First-principles data

Within hybrid DFT (HSE06), Ag1 Li1 Si2 Sr1 (I-4m2, No. 119) is found to have an elastic modulus C33 of 90.45 GPa, an elastic modulus C44 of 47.00 GPa, a Poisson's ratio (Voigt–Reuss–Hill average) of 0.209, a polycrystalline longitudinal elastic wave velocity v_l of 5.029 km/s, a transverse acoustic velocity v_T in polycrystalline form of 3.051 km/s and a Θ_D (elastic) of 368.8 K.

Ba1 H6 Ir1 (R-3m, No. 166) was studied in SevenNet-0 (machine-learned potential), where its lowest zone-center optical phonon frequency (negative if imaginary) equals -399.3 cm⁻¹.

Within HISS, Nb (Fddd, No. 70) (remark: without LO-TO splitting) is found to have a top zone-centre optical mode of 225 cm⁻¹.

Within rVV10, Cl6 Nb2 Zn1 (C2/m, No. 12) (fixed Nb2CdCl6 cell) is found to have a D(E) averaged from about 0.2 eV below to about 0.2 eV above E_F of 0.295 states/eV per atom.

Within HSE12s, As1 In3 Sb2 (P3m1, No. 156) is found to have a computed band-gap energy of 0.00 eV.

Na2 Ni1 O4 Zn1 (P2/m, No. 10) (under uniaxial strain of +2.4% in the [100] direction) was studied in AM05, where its D(E) averaged from about 0.2 eV below to about 0.2 eV above E_F equals 0.372 states/eV per atom.

Ag3 K1 Se4 Zr1 (P-43m, No. 215) (under uniaxial strain of -0.8% in the [110] direction) was studied in DFT (r2SCAN) (remark: without LO-TO splitting), where its top zone-centre optical mode equals 283 cm⁻¹.

In2BiSbS4 (P2/m) was studied in PET-OMAD-S (machine-learned potential), where its bulk elastic modulus equals 50 GPa.

Within DFT (r2SCAN), Hf1 O8 Si2 Ti1 (C222, No. 21) (under uniaxial strain of -2.25% in the [010] direction) (remark: without LO-TO splitting) is found to have a top zone-centre optical mode of 914 cm⁻¹.

Within MACE-MPA-0 (machine-learned potential), PbSe2 (I4/mcm) is found to have a volume per atom of 27.4 Å^3/atom.

Mg2GeZnO4 (Pmm2) was studied in r2SCAN+rVV10, where its volume per atom equals 11.0 Å^3/atom.

Within DFT (r2SCAN), Cu1 Pt1 Sb1 (F-43m, No. 216) is found to have a volume per atom of 18.9 Å^3/atom.

Within CHGNet 0.3.0 (machine-learned potential), Au1 Co2 Fe2 Ti1 (Imm2, No. 44) (+2% (001) biaxial strain) is found to have a volume per atom of 13.1 Å^3/atom.

In2Ga2S5Se (C2) was studied in DFT (r2SCAN) (remark: without LO-TO splitting), where its top zone-centre optical mode equals 350 cm⁻¹.

Within hybrid DFT (HSE06), B1 Bi1 S4 Sr1 (C2/m, No. 12) (-1.2% (100) biaxial strain) is found to have a computed band-gap energy of 2.49 eV.

Within DFT (r2SCAN), As1 Cu1 Pd5 (P4/mmm, No. 123) is found to have a calculated density of 10.47 g/cm^3, an avg. NN distance r_NN of 2.558 Å, a cell length a of 3.954 Å, a lattice parameter c of 6.804 Å and a ⟨d_NN⟩ (Cu site, 12-fold coordination) of 2.759 Å.